First-principles data

Cu₄NiSe₄ [I4̄2m] | r2SCAN meta-GGA | largest magnetic moment from the spin density integrated over an atomic sphere 0.80 μ_B
Ca₃MgZn₃ [C2/m] | r2SCAN meta-GGA | ε′(633 nm) -13 | ε2 at 633 nm 7.7
double perovskite NaCa₂IO₆ | r2SCAN meta-GGA | EFG Vzz (Na) -0.51 ×10²¹ V/m² | EFG asymmetry parameter η at the Na site 0.36 | magnitude of the Na quadrupole coupling constant 1.28 MHz | highest nuclear quadrupole resonance frequency of sodium 0.653 MHz | EFG Vzz (Ca) -2.62 ×10²¹ V/m² | EFG asymmetry parameter η at the Ca site 0.80
Eu₂H₂IBr [P4mm] | r2SCAN+rVV10 | shortest Eu–H bond length 2.41 angstrom | shortest Eu–Br bond length 3.12 angstrom | shortest Eu–I bond length 3.34 angstrom
Y₂AuGa₃ [Cm] | r2SCAN meta-GGA | shortest Ga–Ga bond length 2.55 angstrom | shortest Au–Ga bond length 2.58 angstrom | shortest Y–Ga bond length 3.05 angstrom | shortest Y–Au bond length 3.08 angstrom
Sc₃PtIn₂ [Cmmm] | r2SCAN meta-GGA | scandium 3d density of states at the Fermi energy per eV per scandium atom 0.86 | platinum 5d density of states at the Fermi energy per eV per platinum atom 0.22 | indium 5s density of states at the Fermi energy per eV per indium atom 0.037 | indium 5p density of states at the Fermi energy per eV per indium atom 0.28
C₃₆H₃₄O₂ [P1̄] | r2SCAN+rVV10 | ⟨V_Bader⟩(C) 10.4 Å3 | ⟨V_Bader⟩(H) 6.7 Å3 | ⟨V_Bader⟩(O) 13.2 Å3
LaGa₂Al [C2/m] | r2SCAN meta-GGA | σ_abs/V for a small spherical nanoparticle in water at λ = 400–700 nm 11 μm²/μm³ | σ_abs/V for a small spherical nanoparticle in water at λ = 700–1350 nm 4.1 μm²/μm³